First-principles data

Calculations on the reaction Ta(NtBu)(NEt2)3 → Ta(NtBu)(NEt2)2* + NEt2* (dissociative adsorption) on bare α-Al2O3(0001) (periodic cell with a 1.37 nm² cross section) with r2SCAN+rVV10 yield a TS bond length of the new Ta-O bond of 2.12 angstrom, a TS bond length of the new N-Al bond of 1.83 angstrom and a TS bond length of the scissile Ta-N bond of 3.04 angstrom.